Simulation summary

Formula, Case, Functional, Zinc-67 nuclear quadrupole coupling constant (NQCC) [MHz], net spin within the atom's Voronoi cell [electrons]
wurtzite zinc(II) oxide, "Cu–N defect pair (Cu_Zn–N_O), charge 0, spin 1, about C1 symmetry, nucleus: Zn with 1 N at 1.96 Å and 3 O at 1.97 to 2.00 Å, 3.16 Å from the atom with the most spin", DD-PBE0 on HSE06 geometries, -10.1, 0.019